First-principles data

LuNiAs in F-43m / r2SCAN / density: 9.70 g/cm^3 / ΔE vs. competing phases: 113 meV/atom / atomization energy per atom: 4.97 eV atom⁻¹
WRe8Ru in Amm2 / r2SCAN / density: 20.04 g/cm^3 / atomization energy per atom: 7.42 eV atom⁻¹ / N(E_F): 0.79 per eV per atom